Li2TiO3 (lithium metatitanate) in Cmc21, temperature: 300 by Boltzmann equation in PET-MAD, on a structure that the potential relaxed and DFT didn't → κC/(κP + κC) at room temperature (phonon BTE, ML potential) 3 %, proportion of heat-carrying phonon scattering due to 4-phonon interactions at room temperature (Peierls-Boltzmann equation, machine-learning force field) 5 %, phonon MFP at 50% of cumulative κL at room temperature from the Boltzmann transport equation with an MLIP 29.1 nm
ThCeN2Te in P4/nmm, temperature: 300 by Boltzmann equation in PET-OMat, on a structure that the potential relaxed and DFT didn't → κC/(κP + κC) at room temperature (phonon BTE, ML potential) 1 %, proportion of heat-carrying phonon scattering due to 4-phonon interactions at room temperature (Peierls-Boltzmann equation, machine-learning force field) 10 %, phonon MFP at 50% of cumulative κL at room temperature from the Boltzmann transport equation with an MLIP 19.0 nm
KTcO4 in I41/a, temperature: 300 by Boltzmann equation in PET-MAD, on a structure that the potential relaxed and DFT didn't → κC/(κP + κC) at room temperature (phonon BTE, ML potential) 23 %, proportion of heat-carrying phonon scattering due to 4-phonon interactions at room temperature (Peierls-Boltzmann equation, machine-learning force field) 26 %, phonon MFP at 50% of cumulative κL at room temperature from the Boltzmann transport equation with an MLIP 6.5 nm
TlPdRbAs2 in Cmcm, temperature: 300 by Boltzmann equation in PET-OMAD, on a structure that the potential relaxed and DFT didn't → κC/(κP + κC) at room temperature (phonon BTE, ML potential) 23 %, proportion of heat-carrying phonon scattering due to 4-phonon interactions at room temperature (Peierls-Boltzmann equation, machine-learning force field) 25 %, phonon MFP at 50% of cumulative κL at room temperature from the Boltzmann transport equation with an MLIP 5.6 nm
InZnNaTe3 in Cc, temperature: 300 by Boltzmann equation in PET-MAD, on a structure that the potential relaxed and DFT didn't → κC/(κP + κC) at room temperature (phonon BTE, ML potential) 12 %, proportion of heat-carrying phonon scattering due to 4-phonon interactions at room temperature (Peierls-Boltzmann equation, machine-learning force field) 17 %, phonon MFP at 50% of cumulative κL at room temperature from the Boltzmann transport equation with an MLIP 11.8 nm
NaIO3 (sodium iodate) in Pnma, temperature: 300 by Boltzmann equation in PET-MAD, on a structure that the potential relaxed and DFT didn't → κC/(κP + κC) at room temperature (phonon BTE, ML potential) 16 %, proportion of heat-carrying phonon scattering due to 4-phonon interactions at room temperature (Peierls-Boltzmann equation, machine-learning force field) 10 %, phonon MFP at 50% of cumulative κL at room temperature from the Boltzmann transport equation with an MLIP 7.1 nm
BiYBa2O6 in R-3, temperature: 300 by Boltzmann equation in PET-MAD, on a structure that the potential relaxed and DFT didn't → κC/(κP + κC) at room temperature (phonon BTE, ML potential) 16 %, proportion of heat-carrying phonon scattering due to 4-phonon interactions at room temperature (Peierls-Boltzmann equation, machine-learning force field) 17 %, phonon MFP at 50% of cumulative κL at room temperature from the Boltzmann transport equation with an MLIP 4.2 nm
Ag2InGaS4 in I-4, temperature: 300 by Boltzmann equation in PET-MAD, on a structure that the potential relaxed and DFT didn't → κC/(κP + κC) at room temperature (phonon BTE, ML potential) 16 %, proportion of heat-carrying phonon scattering due to 4-phonon interactions at room temperature (Peierls-Boltzmann equation, machine-learning force field) 33 %, phonon MFP at 50% of cumulative κL at room temperature from the Boltzmann transport equation with an MLIP 11.3 nm
ReBeN3 in Cc, temperature: 300, grain: 50 by Boltzmann equation in PET-MAD, on a structure that the potential relaxed and DFT didn't → κC/(κP + κC) at room temperature (phonon BTE, ML potential) 1 %, proportion of heat-carrying phonon scattering due to 4-phonon interactions at room temperature (Peierls-Boltzmann equation, machine-learning force field) 8 %, phonon MFP at 50% of cumulative κL at room temperature from the Boltzmann transport equation with an MLIP 48.3 nm, mean phonon thermal conductivity κph at room temperature and 50 nm grain size from the Boltzmann transport equation with a machine-learned interatomic potential 5.28 W/m-K
SrIF (strontium fluoroiodide) in Pnma, temperature: 300 by Boltzmann equation in PET-MAD, on a structure that the potential relaxed and DFT didn't → κC/(κP + κC) at room temperature (phonon BTE, ML potential) 8 %, proportion of heat-carrying phonon scattering due to 4-phonon interactions at room temperature (Peierls-Boltzmann equation, machine-learning force field) 13 %, phonon MFP at 50% of cumulative κL at room temperature from the Boltzmann transport equation with an MLIP 7.9 nm
RhSiS in P21/c, temperature: 300 by Boltzmann equation in PET-MAD, on a structure that the potential relaxed and DFT didn't → κC/(κP + κC) at room temperature (phonon BTE, ML potential) 0.0 %, proportion of heat-carrying phonon scattering due to 4-phonon interactions at room temperature (Peierls-Boltzmann equation, machine-learning force field) 3 %, phonon MFP at 50% of cumulative κL at room temperature from the Boltzmann transport equation with an MLIP 107.4 nm
Cu3Li2NaN2 in C2, temperature: 300 by Boltzmann equation in PET-MAD, on a structure that the potential relaxed and DFT didn't → κC/(κP + κC) at room temperature (phonon BTE, ML potential) 6 %, proportion of heat-carrying phonon scattering due to 4-phonon interactions at room temperature (Peierls-Boltzmann equation, machine-learning force field) 8 %, phonon MFP at 50% of cumulative κL at room temperature from the Boltzmann transport equation with an MLIP 15.6 nm
KSbB2O6 in R-3, temperature: 300 by Boltzmann equation in PET-MAD, on a structure that the potential relaxed and DFT didn't → κC/(κP + κC) at room temperature (phonon BTE, ML potential) 4 %, proportion of heat-carrying phonon scattering due to 4-phonon interactions at room temperature (Peierls-Boltzmann equation, machine-learning force field) 9 %, phonon MFP at 50% of cumulative κL at room temperature from the Boltzmann transport equation with an MLIP 37.3 nm
Au2BaP4 in Fddd, temperature: 300 by Boltzmann equation in PET-MAD, on a structure that the potential relaxed and DFT didn't → κC/(κP + κC) at room temperature (phonon BTE, ML potential) 13 %, proportion of heat-carrying phonon scattering due to 4-phonon interactions at room temperature (Peierls-Boltzmann equation, machine-learning force field) 14 %, phonon MFP at 50% of cumulative κL at room temperature from the Boltzmann transport equation with an MLIP 6.2 nm
AlTaO4 in I41md, temperature: 300 by Boltzmann equation in PET-MAD, on a structure that the potential relaxed and DFT didn't → κC/(κP + κC) at room temperature (phonon BTE, ML potential) 5 %, proportion of heat-carrying phonon scattering due to 4-phonon interactions at room temperature (Peierls-Boltzmann equation, machine-learning force field) 6 %, phonon MFP at 50% of cumulative κL at room temperature from the Boltzmann transport equation with an MLIP 26.1 nm
CuAlS2 (copper aluminum disulfide) in I-42d, temperature: 300 by Boltzmann equation in PET-MAD, on a structure that the potential relaxed and DFT didn't → κC/(κP + κC) at room temperature (phonon BTE, ML potential) 3 %, proportion of heat-carrying phonon scattering due to 4-phonon interactions at room temperature (Peierls-Boltzmann equation, machine-learning force field) 20 %, phonon MFP at 50% of cumulative κL at room temperature from the Boltzmann transport equation with an MLIP 185.7 nm
CdSrNa2Sb2 in Pmc21, temperature: 300 by Boltzmann equation in PET-OMat, on a structure that the potential relaxed and DFT didn't → κC/(κP + κC) at room temperature (phonon BTE, ML potential) 25 %, proportion of heat-carrying phonon scattering due to 4-phonon interactions at room temperature (Peierls-Boltzmann equation, machine-learning force field) 15 %, phonon MFP at 50% of cumulative κL at room temperature from the Boltzmann transport equation with an MLIP 7.6 nm
cubic double perovskite barium magnesium tungstate, temperature: 300 by Boltzmann equation in PET-MAD, on a structure that the potential relaxed and DFT didn't → κC/(κP + κC) at room temperature (phonon BTE, ML potential) 3 %, proportion of heat-carrying phonon scattering due to 4-phonon interactions at room temperature (Peierls-Boltzmann equation, machine-learning force field) 6 %, phonon MFP at 50% of cumulative κL at room temperature from the Boltzmann transport equation with an MLIP 34.2 nm
BaNa2GeTe4 in I-42d, temperature: 300 by Boltzmann equation in PET-MAD, on a structure that the potential relaxed and DFT didn't → κC/(κP + κC) at room temperature (phonon BTE, ML potential) 22 %, proportion of heat-carrying phonon scattering due to 4-phonon interactions at room temperature (Peierls-Boltzmann equation, machine-learning force field) 10 %, phonon MFP at 50% of cumulative κL at room temperature from the Boltzmann transport equation with an MLIP 11.3 nm
HfCs2P2 in Ibam, temperature: 300 by Boltzmann equation in PET-MAD, on a structure that the potential relaxed and DFT didn't → κC/(κP + κC) at room temperature (phonon BTE, ML potential) 9 %, proportion of heat-carrying phonon scattering due to 4-phonon interactions at room temperature (Peierls-Boltzmann equation, machine-learning force field) 15 %, phonon MFP at 50% of cumulative κL at room temperature from the Boltzmann transport equation with an MLIP 7.1 nm
In6WO12 in R-3, temperature: 300 by Boltzmann equation in PET-MAD, on a structure that the potential relaxed and DFT didn't → κC/(κP + κC) at room temperature (phonon BTE, ML potential) 22 %, proportion of heat-carrying phonon scattering due to 4-phonon interactions at room temperature (Peierls-Boltzmann equation, machine-learning force field) 5 %, phonon MFP at 50% of cumulative κL at room temperature from the Boltzmann transport equation with an MLIP 17.7 nm
YSeF (yttrium fluoroselenide) in P4/nmm, temperature: 300 by Boltzmann equation in PET-MAD, on a structure that the potential relaxed and DFT didn't → κC/(κP + κC) at room temperature (phonon BTE, ML potential) 7 %, proportion of heat-carrying phonon scattering due to 4-phonon interactions at room temperature (Peierls-Boltzmann equation, machine-learning force field) 7 %, phonon MFP at 50% of cumulative κL at room temperature from the Boltzmann transport equation with an MLIP 7.6 nm
monoclinic nickel diphosphide, temperature: 300 by Boltzmann equation in PET-MAD, on a structure that the potential relaxed and DFT didn't → κC/(κP + κC) at room temperature (phonon BTE, ML potential) 0.0 %, proportion of heat-carrying phonon scattering due to 4-phonon interactions at room temperature (Peierls-Boltzmann equation, machine-learning force field) 5 %, phonon MFP at 50% of cumulative κL at room temperature from the Boltzmann transport equation with an MLIP 125.2 nm
KTaB2O6 in R-3, temperature: 300 by Boltzmann equation in PET-MAD, on a structure that the potential relaxed and DFT didn't → κC/(κP + κC) at room temperature (phonon BTE, ML potential) 12 %, proportion of heat-carrying phonon scattering due to 4-phonon interactions at room temperature (Peierls-Boltzmann equation, machine-learning force field) 16 %, phonon MFP at 50% of cumulative κL at room temperature from the Boltzmann transport equation with an MLIP 8.9 nm